| Formula | Space group | System | Theory | Result |
|---|---|---|---|---|
| TiN (titanium(III) nitride) | P6₃/mmc, No. 194 | - | r²SCAN | lowest ω_opt(Γ) (< 0 if imaginary) 240.2 cm^-1 |
| Ga₈P₇Sb | Cm, No. 8 | uniaxially strained by +1.5% along [010] | PET-OMat-S (machine-learned potential) | strain energy 1.685 meV atom⁻¹; uniaxial stress σ (positive in tension) 1.613 GPa |
| TaSnSe4 | - | sheet, -3% uniaxial strain along a shortest lattice vector | PBEsol | transverse in-plane strain ε_trans 1.280 % |
| laffittite (AgAsHgS₃) | - | (001) biaxial strain, ε = -1% | mBJ | directionally averaged hole effective mass (harmonic mean) 1.295 m₀ |